compound; symmetry; functional; result
CrLaTeO6; P-31c, No. 163; r2SCAN+U; "one-dimensional rms displacement of La atoms at 298 K 0.077 Å; one-dimensional rms displacement of Cr atoms at 298 K 0.064 Å; one-dimensional rms displacement of Te atoms at 298 K 0.059 Å; one-dimensional rms displacement of O atoms at 298 K 0.085 Å"
RhAsSe; P213, No. 198; r2SCAN; "one-dimensional rms displacement of Rh atoms at 298 K 0.055 Å; one-dimensional rms displacement of As atoms at 298 K 0.060 Å; one-dimensional rms displacement of Se atoms at 298 K 0.060 Å"
bismuth oxyfluoride; Pnma, No. 62; r2SCAN+rVV10; "one-dimensional rms displacement of Bi atoms at 298 K 0.083 Å; one-dimensional rms displacement of O atoms at 298 K 0.092 Å; one-dimensional rms displacement of F atoms at 298 K 0.130 Å"
blödite-type Na2Mn(SO4)2·4H2O; -; r2SCAN+U; "one-dimensional rms displacement of Na atoms at 298 K 0.132 Å; one-dimensional rms displacement of Mn atoms at 298 K 0.109 Å; one-dimensional rms displacement of H atoms at 298 K 0.179 Å; one-dimensional rms displacement of S atoms at 298 K 0.101 Å; one-dimensional rms displacement of O atoms at 298 K 0.132 Å"
AuCoS2; P63/mmc, No. 194; r2SCAN; "one-dimensional rms displacement of Co atoms at 298 K 0.061 Å; one-dimensional rms displacement of Au atoms at 298 K 0.109 Å; one-dimensional rms displacement of S atoms at 298 K 0.067 Å"
Al2Ba3N4; C2/c, No. 15; r2SCAN; "one-dimensional rms displacement of Ba atoms at 298 K 0.111 Å; one-dimensional rms displacement of Al atoms at 298 K 0.076 Å; one-dimensional rms displacement of N atoms at 298 K 0.091 Å"
BiSbTe; Pnma, No. 62; r2SCAN+rVV10; "one-dimensional rms displacement of Bi atoms at 298 K 0.127 Å; one-dimensional rms displacement of Sb atoms at 298 K 0.124 Å; one-dimensional rms displacement of Te atoms at 298 K 0.119 Å"
europium orthotantalate; C2/c, No. 15; r2SCAN; "one-dimensional rms displacement of Eu atoms at 298 K 0.064 Å; one-dimensional rms displacement of Ta atoms at 298 K 0.059 Å; one-dimensional rms displacement of O atoms at 298 K 0.079 Å"
VCr2AlO6; R3, No. 146; r2SCAN+U; "one-dimensional rms displacement of Al atoms at 298 K 0.057 Å; one-dimensional rms displacement of Cr atoms at 298 K 0.051 Å; one-dimensional rms displacement of V atoms at 298 K 0.054 Å; one-dimensional rms displacement of O atoms at 298 K 0.063 Å"
tetragonal Cr5Si3; -; r2SCAN; "one-dimensional rms displacement of Cr atoms at 298 K 0.061 Å; one-dimensional rms displacement of Si atoms at 298 K 0.063 Å"
Hf2MnTl2Se6; C2/m, No. 12; r2SCAN+rVV10; "one-dimensional rms displacement of Tl atoms at 298 K 0.157 Å; one-dimensional rms displacement of Mn atoms at 298 K 0.129 Å; one-dimensional rms displacement of Hf atoms at 298 K 0.103 Å; one-dimensional rms displacement of Se atoms at 298 K 0.102 Å"
CrNaSeS; R3m, No. 160; r2SCAN; "one-dimensional rms displacement of Na atoms at 298 K 0.123 Å; one-dimensional rms displacement of Cr atoms at 298 K 0.078 Å; one-dimensional rms displacement of Se atoms at 298 K 0.083 Å; one-dimensional rms displacement of S atoms at 298 K 0.084 Å"
BaN2H6Br2; R-3m, No. 166; r2SCAN+rVV10; "one-dimensional rms displacement of Ba atoms at 298 K 0.130 Å; one-dimensional rms displacement of N atoms at 298 K 0.155 Å; one-dimensional rms displacement of H atoms at 298 K 0.229 Å; one-dimensional rms displacement of Br atoms at 298 K 0.138 Å"
AgNi2VS4; P-42m; r2SCAN; "one-dimensional rms displacement of Ag atoms at 298 K 0.176 Å; one-dimensional rms displacement of Ni atoms at 298 K 0.142 Å; one-dimensional rms displacement of V atoms at 298 K 0.098 Å; one-dimensional rms displacement of S atoms at 298 K 0.125 Å"
CuAl2-type NiTa2; I4/mcm, No. 140; r2SCAN; "one-dimensional rms displacement of Ta atoms at 298 K 0.063 Å; one-dimensional rms displacement of Ni atoms at 298 K 0.060 Å"
ScInAs2O8; I-4m2, No. 119; r2SCAN; "one-dimensional rms displacement of Sc atoms at 298 K 0.067 Å; one-dimensional rms displacement of In atoms at 298 K 0.065 Å; one-dimensional rms displacement of As atoms at 298 K 0.061 Å; one-dimensional rms displacement of O atoms at 298 K 0.089 Å"